First-principles data

* Ge1 Ta1 (space group P6_3/mmc), at 4 GPa, starting from the wurtzite structure: LDA (remark: doubtful: it includes the strain energy of another functional's geometry) relative enthalpy ΔH (vs. zincblende) -779.9 meV/atom
* C1 Nb1 (space group P6_3mc), pressure: 10 GPa: PET-OMat-S (machine-learned potential) relative enthalpy ΔH (vs. zincblende) -140.4 meV/atom